crystal; space group; system; functional; remark; result
Ba2ZnAs2; Ibam; -; r2SCAN+rVV10; -; bulk modulus B0 43 GPa
rhombohedral CuSr2O2Cl; R-3m, rhombohedral; -; r2SCAN+U+rVV10; -; bulk modulus B0 59 GPa
hexagonal Hf3InN2; P63/mmc, hexagonal; -; DFT-r2SCAN; -; "shear elastic modulus 117 GPa; modulus of elasticity 290 GPa"
orthorhombic AlZnSc; Immm, orthorhombic; -; DFT-r2SCAN; -; computed band gap 0.00 eV
C40 NbSi2; -; -; isotropic Eliashberg theory in r2SCAN; -; superconducting critical temperature Tc (isotropic Migdal–Eliashberg, r2SCAN, with any spin–orbit coupling correction) 0.2 K
tetragonal CdMgGe2P4; I-4, tetragonal; -; DFT-HSE06; -; "computed lowest direct bandgap 2.19 eV; mass per unit volume 3.79 g/cm3; formation energy with respect to competing phases -1 meV/atom"
tetragonal CuNbSi; P4/nmm, tetragonal; -; anisotropic Eliashberg theory in r2SCAN; -; anisotropic Eliashberg Tc with the r2SCAN functional (incl. SOC correction, if any) 0.0 K
hexagonal TiZr2N; P63/mmc, hexagonal; -; r2SCAN, from the Fermi surface; -; average Drude plasma frequency 3.27 eV
tetragonal Al4Fe3Mn; P4/mmm, tetragonal; (110) slab; DFT-r2SCAN; -; surface energy γ 1.83 J m⁻²
triclinic Tm4B3C4; P-1, triclinic; -; DFT-r2SCAN; 4f moments left out; magnetization M 0.00 μB/atom
MnFe5Al6; Cmmm; -; DFT-r2SCAN; -; "max. atomic moment 3.03 μ_B; saturation magnetisation μ_0M_s 0.04 T; absolute DOS spin polarization at EF 5 %; FM stabilisation energy against the most favourable competing order -95 meV per magnetic atom"
orthorhombic SnPd4Sb3; Imm2, orthorhombic; (011) slab; DFT-r2SCAN; -; surface energy γ 0.89 J m⁻²
monoclinic VCr2Li3O6; C2/m, monoclinic; -; r2SCAN+U; -; "shear elastic modulus 82 GPa; modulus of elasticity 205 GPa"
orthorhombic AlTi2Si3; Amm2, orthorhombic; -; r2SCAN+rVV10; -; "plasma frequency anisotropy ωp,mid/ωp,max along the principal axes 0.72; solar absorptance of a flat surface 47 %; T_vis (daylight, 10 nm thick film) 21 %; plasmonic figure of merit −ε′/ε″ at 633 nm 0.00; spectral reflectance at 633 nm 51 %; reflectivity difference ΔR between polarisations at λ = 633 nm 8 points"
tetragonal TiHfN2; P4/mmm, tetragonal; -; DFT-r2SCAN; -; "shear elastic modulus 182 GPa; modulus of elasticity 451 GPa"
hexagonal In3Pd2Sc3; P-62m, hexagonal; (30-31) slab; DFT-r2SCAN; -; surface energy γ 1.34 J m⁻²